Calculated properties

Li1 O3 Ta1 [R3c, No. 161], LiNbO<sub>3</sub>-type; DFT (r2SCAN); Bader charge of O (on the site beside 2 Ta and 2 Li) -1.29 e; Bader charge of Li (on the site beside 6 O) 0.90 e
non-crystalline In–Ga–Zn oxide with [In]:[Ga]:[Zn] = 2:3:1, Ga atom (bonded to 5 O; to 4 O without the defect; 3.73 Å from the defect) at interstitial H (charge +1; as a hydroxyl; nearest metals Ga at 2.5 Å, Ga at 2.6 Å, Ga at 2.6 Å, Zn at 2.7 Å and In at 2.8 Å); DFT (r2SCAN) (remark: such values missed their lab check; a learned potential made the glass); quadrupole coupling C_Q of ⁷¹Ga -21.0 MHz; field-gradient asymmetry η 0.84
bare (110)-oriented tungsten surface, intact adsorbed RuCpEt(CO)2, adsorbate coverage of 0.88 per nm²; r2SCAN on r2SCAN+rVV10 geometries; work function with the adsorbate 3.84 eV
reaction Si<sub>3</sub>H<sub>8</sub>* → SiH<sub>3</sub>SiHSiH<sub>3</sub>* + H* on Si-terminated Mo<sub>3</sub>Si(110) precovered with 3.0 CO per nm², slab cell with a surface area of 1.35 nm²; harmonic transition-state theory on RPBE//rev-vdW-DF2; log10 of the reaction probability per collision from the gas (300 °C, if the layer doesn't block it) -3.1
bilayer WSSe at the midpoint between AbA/BcB and AbA/CaC stacking (bottom layer S-W-Se, top layer Se-W-S, read upward), out-of-plane pressure of 8 GPa, stacking labeled bottom to top, anions in uppercase; r2SCAN+rVV10 (remark: not checked against measurements); energy (enthalpy) relative to AbA BcB stacking 54.79 meV per unit cell; interlayer spacing between the facing atomic planes 2.875 Å
*SiHF<sub>3</sub> → *SiHF<sub>2</sub> + *F on the Co/Si-terminated CoSi<sub>2</sub>(110) facet; harmonic transition-state theory on rev-vdW-DF2 (remark: this method missed its lab check on barriers; it probably has a faster way to split); log10 of the forward rate constant in s⁻¹ (200 °C) 1.8; log10 of the forward rate constant in s⁻¹ (300 °C) 3.5; log10 of the forward rate constant in s⁻¹ (400 °C) 4.6; log10 of the backward rate constant in s⁻¹ (300 °C, per site at unit coverages) 1.0; log10 of the reaction probability per collision from the gas (300 °C) -10.1
AlN (P63mc) with Te on 6.25% of the N sites (3.0×10²¹ cm⁻³), periodic array of neutral dopants, at the undoped r2SCAN lattice, no spin-orbit coupling; HSE06 on r2SCAN geometries (remark: not checked against measurements; the structure may be peculiar to so small a cell); calculated gap between the doped cell's filled and empty bands (at the sampled k-points) 1.565 eV
NH<sub>3</sub>(ad) → NH<sub>2</sub>(ad) + H(ad) on Cp/Ir(111) (Cp precoverage 1.2 × 10¹⁴ cm⁻²), slab cell with a surface area of 1.61 nm²; rev-vdW-DF2 (remark: not checked against measurements); reaction energy (each species adsorbed separately) 0.25 eV
Si<sub>2</sub>Cl<sub>6</sub> adsorbed on silicon-terminated IrSi(011) (lattice axes b < a < c) with a precoverage of 7.6 Cl per nm², slab cell with a surface area of 1.57 nm²; r2SCAN+rVV10//rev-vdW-DF2 (remark: the same calculation in rev-vdW-DF2 missed its lab check on clean surfaces); adsorption energy (negative if bound) -0.45 eV; change in adsorption energy from the clean surface (positive if weaker) 0.21 eV
monoclinic HfO<sub>2</sub> [P2<sub>1</sub>/c, No. 14], tin on the hafnium site neighboring interstitial hydrogen (Sn<sub>Hf</sub>–H<sub>i</sub>), spin-polarized, total moment 0 μB at charge state -1 and 1 μB at charge state -2, not the lowest-energy structure but a metastable one at charge state -2; DD-r2SCAN (remark: one charge is never the lowest (negative U); the pair isn't bound at some charges; such values missed their lab check); vertical photoionization energy (electron release from charge -2) 2.26 eV
shorted metal-ferroelectric-metal structure of Pca2_1 ZrO<sub>2</sub>(001) with Ti-terminated TiN(111) as top and bottom electrodes, 8 cation planes thick, rock-salt TiN strained to fit the film, abrupt single-domain model, polarization counted from cubic fluorite, with 1/2 O added and 1/2 H added for each outermost cation at its top interface, polarized away from the top interface; RPBE on r2SCAN+rVV10 geometries (remark: not checked against measurements; a band edge is near the Fermi level in r2SCAN+rVV10, so carriers may spill into the film); out-of-plane electric field in the film (negative if it opposes the polarization) -3.0 MV/cm
gaseous In(hfac), name: (hexafluoroacetylacetonato)indium; G0W0@ωB97X-D3(BJ)//ωB97X-D3(BJ) (remark: not checked against measurements); binding energy of occupied level 14 (counted from the highest, with levels of like energy grouped) 17.0 eV; binding energy of occupied level 15 (counted from the highest, with levels of like energy grouped) 18.3 eV; binding energy of occupied level 16 (counted from the highest, with levels of like energy grouped) 18.5 eV; binding energy of occupied level 17 (counted from the highest, with levels of like energy grouped) 20.4 eV; binding energy of occupied level 18 (counted from the highest, with levels of like energy grouped) 21.0 eV; binding energy of occupied level 19 (counted from the highest, with levels of like energy grouped) 22.0 eV